Calculated properties

Zr2TiO4 (Fmmm) was studied in r2SCAN+rVV10 (remark: doubtful: it includes the strain energy of another functional's geometry), where its formation energy referenced to the I4/mmm phases of Ti3O4 and Zr3O4 equals 21.86 meV per atom.

Within GGA-PBEsol, Ga2ZnPo2Te2 (#5) is found to have a cell volume per atom of 30.9 Å³ per atom.

Sn3Al3Ir4 (#10) was studied in HSE, where its density of states within about 0.4 eV of the Fermi energy equals 0.238 states/eV per atom.

A Mn substitutional on Ga (site 1 of 3) in Ga7Te10 (#155) (1 in every 14 substituted) was studied in LDA (remark: doubtful: the moment doesn't fit the electron count, so bands are partly filled on this k-mesh), where its total magnetization of the cell equals 4.111 μ_B and its max. atomic spin moment m_s equals 3.866 μ_B.

Within HSE, the (010) surface of Ti2NiAs (P21/m) (3.6 Å film) (remark: doubtful: it includes the strain energy of another functional's geometry) is found to have a surface energy per unit area of 2.01 J/m2.

Within PBEsol+SOC, Pd substituting for Au (site 3 of 3) in NiAu3 (I4/mmm) (8.33% Pd) is found to have a max. atomic spin moment m_s of 0.168 μ_B and a maximum absolute site-resolved orbital moment m_orb of 0.031 μ_B.

A neutral Ni monovacancy in NiV3Ta2 (#166) (24-atom cell, chemical potentials of the pure elements) was studied in OFR2 (remark: doubtful: it includes the strain energy of another functional's geometry), where its formation energy equals 3.22 eV.

A neutral Ba monovacancy in Zn4PtBa (#51) (simulation box of 24 atoms) was studied in r²SCAN, where its mean outward displacement of first-shell atoms from the defect site equals -0.206 Å and its maximum change in position of a host atom equals 0.559 Å.

Within r2SCAN-L, Rh3Se8 (R-3) is found to have a density of states within about 0.4 eV of the Fermi energy of 0.337 states/eV per atom.

Within r²SCAN, the (110) surface of Ti4Nb4Ir (I4/mmm) (13.6 Å film) is found to have a density of states within about 0.2 eV of the Fermi energy of 1.272 states/eV per atom.

Within r²SCAN, Sb substituting for As (site 3 of 3) in Y2CoNi3As4 (C222) (1 in 12) is found to have a density of states within about 0.4 eV of the Fermi energy of 0.333 states/eV per atom, a spin polarisation of the electronic states near the Fermi level of 2.63 %, a total magnetization of the cell of 4.537 μ_B and a max. atomic spin moment m_s of 1.405 μ_B.

Within HSE, a Ge substitutional on P (site 1 of 4) in Al8P5Sb3 (#38) (1 in every 20 substituted) is found to have a computed energy gap between occupied and unoccupied states of 0.000 eV.

Within GGA-PBEsol, VGe (001) (#198) (film thickness 7.2 Å) is found to have an electron work function of 4.31 eV.

TiTaSi (#127) was studied in HSE, where its elastic constant C33 equals 365.7 GPa, its elastic constant C44 equals 162.6 GPa, its VRH Poisson's ratio equals 0.210, its longitudinal sound speed in the polycrystalline material equals 6.457 km s⁻¹, its polycrystalline transverse sound velocity equals 3.910 km s⁻¹ and its θ_D from elastic constants equals 514.9 K.

Within M06-SX, CdPbOCl2 (#14) is found to have a computed widest DOS gap near the Fermi level E_F of 4.742 eV and a computed energy gap between occupied and unoccupied states of 4.742 eV.

FeAsO4 (100) (#31) (film thickness 5.8 Å) was studied in r²SCAN (remark: not the ground state), where its CBM depth below vacuum equals 6.41 eV.